{"formula": "orthorhombic Fe2 La1 O5 Ra1", "sg": "Pbam", "xc": "DFT (r2SCAN)", "smallest cell that fits Fe(001) within 2% [Å²]": 66, "strain at the best simple match to Fe(001) [%]": 24.5}